Simulation summary

Nb5Te8 in C2/m, #12 was studied in r2SCAN+rVV10, where its mean Bader basin volume V_Bader of Nb equals 16.1 Å³ and its mean Bader basin volume V_Bader of Te equals 32.1 Å³.
LiEuBi in Pnma, #62 was studied in r2SCAN+rVV10, where its magnitude of ms(Eu) with SOC equals 6.89 Bohr magnetons and its total spin magnetic moment with spin-orbit coupling equals 6.99 μB per formula unit.
Within DFT (r2SCAN), CuCoTiS4 in Imma, #74 is found to have an abs. cross section per particle volume (small sphere in water, 400–700 nm) of 14 μm²/μm³ and an abs. cross section per particle volume (small sphere in water, 700–1350 nm) of 4.2 μm²/μm³.
Sc2TiPd3 in Cmmm was studied in DFT (r2SCAN), where its ε2^inter(0.5 eV) equals 45, its ε2^inter(0.75 eV) equals 28, its ε2^inter(1 eV) equals 28, its ε2^inter(1.25 eV) equals 28, its ε2^inter(1.5 eV) equals 17 and its ε2^inter(2 eV) equals 8.2.
Pt3Ge4 in C2/m, #12 was studied in DFT (r2SCAN), where its theoretical E_gap with SO coupling equals 0.00 eV.
Within DFT (r2SCAN), MgTiZn6 in P4/mmm, #123 is found to have an interband ε2 averaged over 800–2500 nm of 38.
Within r2SCAN shifted to the HSE06 gap+SOC, IO2F in P212121 is found to have a direct-transition absorption onset at α = 1 × 10⁴ cm⁻¹ of 4.00 eV, a theoretical absorption onset relative to the band gap of 0.02 eV, a direct-transition absorption onset at α = 10 × 10⁴ cm⁻¹ of 4.39 eV, a direct optical absorption coefficient α at λ = 589 nm of 0.00 per μm and a η_max of an ideal 0.5 μm thick solar cell (direct transitions only) of 0.0 %.
Within r2SCAN+U, AgZnNi2F8 in C2/m is found to have a fluorine 2p occupation number per atom of 5.7 and a F 2p-band center vs. VBM (occupied states) of -3.64 eV.